Relaxed structures from a DFT study of the aqueous equilibrium [Cd(C3H2O4)(H2O)6] ⇌ [Cd(C3H2O4)(OH)(H2O)4]⁻ + H2O + H⁺; ligand, in any protonation state: malonate

They can include metastable forms and fragments. Learned potentials proposed many of the starting structures.

A dissolved species (3 C, 1 Cd, 11 H and 9 O atoms, charge -1, singlet), relaxed in B3LYP-D4 in a continuum of water:
24
pbc="F F F"
Cd 0.93 -0.031 1.15
O -0.787 1.896 -1.54
C -1.156 1.001 -2.377
O -0.812 0.989 -3.58
C -2.073 -0.105 -1.85
C -1.444 -0.889 -0.699
O -0.172 -0.955 -0.669
O -2.195 -1.426 0.154
H -3.019 0.337 -1.503
H -2.311 -0.817 -2.656
O -0.593 -1.511 2.326
O 1.988 0.641 2.898
O -0.91 1.544 1.098
O 2.607 -1.656 0.492
O 1.759 1.497 -0.557
H 0.928 1.71 -1.047
H -0.651 2.372 1.529
H 3.009 -2.081 1.266
H -1.25 -1.644 1.589
H 2.193 -2.381 -0.005
H 2.782 1.105 2.596
H -0.967 1.754 0.121
H -0.174 -2.376 2.458
H 2.318 1.027 -1.196

A dissolved species (3 C, 1 Cd, 9 H and 8 O atoms, charge -1, singlet), relaxed in B3LYP-D4 in a continuum of water:
21
pbc="F F F"
Cd 1.002 1.465 0.106
O -0.198 -3.473 -1.451
C -0.53 -2.397 -0.908
O -0.752 -1.315 -1.55
C -0.72 -2.381 0.616
C -0.265 -1.086 1.273
O 0.879 -0.641 0.916
O -1.007 -0.518 2.111
H -1.785 -2.554 0.831
H -0.152 -3.214 1.057
O 2.32 3.075 -0.256
O -1.18 1.192 -0.75
O 1.568 0.194 -1.896
O -0.037 1.979 2.217
H 2.239 3.693 0.486
H -0.754 2.623 2.108
H 0.795 -0.416 -1.941
H -1.148 0.237 -1.047
H -0.482 1.093 2.335
H 1.518 0.733 -2.7
H -1.314 1.712 -1.557

A dissolved species (3 C, 1 Cd, 7 H and 7 O atoms, charge -1, singlet), relaxed in B3LYP-D4 in a continuum of water:
18
pbc="F F F"
Cd -0.947 1.303 1.362
O 0.161 -0.616 1.164
C 1.036 -0.773 0.244
O 1.793 0.137 -0.178
C 1.103 -2.141 -0.4
C 0.103 -2.296 -1.567
O 0.188 -3.354 -2.236
O -0.739 -1.374 -1.787
H 2.112 -2.334 -0.792
H 0.864 -2.921 0.338
O 0.964 2.456 0.741
O -2.336 2.072 2.723
O -1.765 0.837 -0.751
H 0.798 3.079 0.015
H -1.315 0.015 -1.11
H -1.87 2.706 3.289
H -1.57 1.544 -1.386
H 1.421 1.66 0.332

A dissolved species (3 C, 1 Cd, 5 H and 6 O atoms, charge -1, singlet), relaxed in B3LYP-D4 in a continuum of water:
15
pbc="F F F"
Cd -0.942 0.006 1.027
O -0.128 1.352 -0.539
C 0.454 0.911 -1.595
O 1.088 1.645 -2.376
C 0.339 -0.586 -1.913
C 0.998 -1.503 -0.873
O 0.518 -1.508 0.318
O 1.956 -2.217 -1.221
H 0.778 -0.782 -2.897
H -0.735 -0.837 -1.943
O 0.496 0.734 2.762
O -2.812 -0.231 1.938
H 0.09 1.417 3.321
H -3.4 0.454 1.586
H 1.301 1.145 2.406

A dissolved species with 12 outer waters (3 C, 1 Cd, 33 H and 20 O atoms, charge -1, singlet), relaxed in B3LYP-D4 in a continuum of water:
57
pbc="F F F"
Cd 0.933 0.382 0.187
O -0.812 -4.23 -1.207
C -1.382 -3.155 -0.868
O -1.653 -2.212 -1.671
C -1.749 -2.96 0.597
C -0.762 -2.035 1.307
O 0.345 -1.798 0.736
O -1.101 -1.549 2.42
H -2.752 -2.517 0.68
H -1.757 -3.922 1.131
O 1.475 2.493 -0.221
O -1.221 0.348 -0.843
O 1.925 -0.375 -1.83
O 0.01 0.923 2.327
H 2.194 2.721 0.391
H -0.719 1.591 2.196
H 1.338 -0.924 -2.418
H -1.399 -0.561 -1.198
H -0.424 0.061 2.551
H 2.048 0.47 -2.32
H -1.17 0.976 -1.61
O 3.582 2.516 1.934
H 3 2.49 2.738
H 4.454 2.799 2.248
O -3.492 0.992 0.527
H -2.707 0.732 -0.021
H -4.182 1.253 -0.101
O -0.952 2.354 -2.655
H -0.977 3.007 -1.918
H 0.004 2.314 -2.882
O 1.857 2.214 -2.756
H 1.821 2.433 -1.762
H 2.501 2.816 -3.157
O 3.059 -0.055 1.219
H 3.672 -0.4 0.552
H 3.4 0.846 1.453
O 0.903 -5.338 0.64
H 0.257 -4.957 -0.002
H 1.408 -4.571 0.948
O 0.838 -4.532 -3.343
H 0.179 -4.456 -2.604
H 0.382 -5.03 -4.037
O 1.816 2.153 3.961
H 1.126 1.68 3.43
H 1.369 2.939 4.31
O -0.676 3.887 -0.32
H -0.48 4.834 -0.372
H 0.227 3.411 -0.23
O 0.32 -1.783 -3.487
H -0.465 -1.927 -2.903
H 0.658 -2.697 -3.609
O -3.732 -0.732 2.735
H -3.76 -0.131 1.96
H -2.826 -1.112 2.685
O -1.887 2.795 1.887
H -1.48 3.281 1.129
H -2.582 2.243 1.464

A dissolved species with 12 outer waters (3 C, 1 Cd, 29 H and 18 O atoms, charge -1, singlet), relaxed in B3LYP-D4 in a continuum of water:
51
pbc="F F F"
Cd -0.837 -0.063 0.95
O -0.223 0.996 -1.01
C 0.352 0.516 -2.044
O 0.732 1.226 -2.999
C 0.541 -1.001 -2.123
C 1.234 -1.589 -0.9
O 0.564 -1.672 0.183
O 2.423 -1.975 -0.996
H 1.097 -1.253 -3.03
H -0.468 -1.439 -2.184
O 0.324 1.569 2.128
O -2.964 0.202 1.118
H 0.005 1.479 3.055
H -3.287 0.8 0.415
H 0.06 2.486 1.852
O 1.533 -2.811 2.44
H 2.477 -2.559 2.384
H 1.2 -2.515 1.556
O -0.722 -1.298 2.989
H 0.145 -1.761 3.027
H -0.712 -0.614 3.696
O 3.816 -1.772 -3.362
H 3.451 -0.981 -3.825
H 3.315 -1.821 -2.513
O 2.694 0.398 -4.69
H 3.292 1.157 -4.754
H 1.962 0.7 -4.092
O -3.995 -2.222 0.912
H -3.637 -1.286 0.992
H -4.792 -2.233 1.462
O -0.425 4.074 1.369
H -1.144 4.389 1.938
H -0.844 3.916 0.487
O -3.391 1.3 3.449
H -3.648 2.221 3.292
H -3.247 0.9 2.524
O 2.911 -3.931 -4.79
H 3.263 -3.153 -4.288
H 3.661 -4.241 -5.318
O -0.945 0.987 4.499
H -1.884 1.173 4.216
H -0.88 1.216 5.437
O -1.457 3.345 -1.049
H -1.241 3.874 -1.832
H -0.92 2.507 -1.126
O 4 -1.949 1.295
H 3.458 -2.001 0.471
H 4.693 -2.615 1.18
O -3.899 2.063 -0.901
H -3.084 2.611 -0.988
H -4.556 2.654 -0.503

A dissolved species with 12 outer waters (3 C, 1 Cd, 35 H and 21 O atoms, charge -1, singlet), relaxed in B3LYP-D4 in a continuum of water:
60
pbc="F F F"
Cd 0.762 0.898 0.071
O -0.151 -4.003 -0.621
C -0.773 -3.171 0.09
O -1.681 -2.402 -0.361
C -0.428 -3.049 1.57
C 0.245 -1.707 1.854
O 1.033 -1.259 0.972
O -0.013 -1.113 2.94
H -1.34 -3.139 2.175
H 0.27 -3.845 1.869
O 2.77 1.813 0.165
O -1.549 0.306 -0.066
O 1.234 -0.118 -1.981
O 0.239 1.5 2.356
H 2.848 2.23 1.041
H -0.708 1.766 2.353
H 0.44 -0.595 -2.331
H -1.639 -0.677 -0.092
H 0.229 0.579 2.731
H 1.456 0.572 -2.654
H -1.852 0.625 -0.948
O -0.154 2.835 -1.031
H 0.646 3.355 -1.271
H -0.664 3.364 -0.367
O 1.992 -5.443 0.275
H 1.892 -6.315 -0.133
H 1.2 -4.933 -0.028
O -2.535 1.73 2.028
H -2.701 1.061 2.728
H -2.309 1.183 1.237
O 2.468 3.028 2.883
H 1.612 2.554 2.772
H 2.253 3.963 2.755
O -2.62 -0.608 3.555
H -2.841 -0.845 4.467
H -1.675 -0.872 3.427
O 2.394 3.571 -1.661
H 2.982 4.337 -1.599
H 2.644 2.923 -0.902
O -0.041 -3.989 -3.349
H -0.138 -4.044 -2.363
H -0.694 -4.611 -3.702
O -1.005 -1.422 -2.877
H -1.346 -1.758 -2.014
H -0.666 -2.242 -3.3
O -1.585 4.117 0.915
H -2.019 3.388 1.407
H -2.311 4.674 0.593
O 4.525 -0.104 -0.268
H 3.877 0.647 -0.091
H 5.282 0.317 -0.698
O -1.909 1.32 -2.605
H -1.186 1.901 -2.285
H -1.481 0.517 -2.955
O 1.929 1.878 -3.731
H 2.134 2.578 -3.062
H 1.147 2.202 -4.202
O -3.883 -1.908 1.375
H -3.483 -1.471 2.157
H -3.122 -2.09 0.785
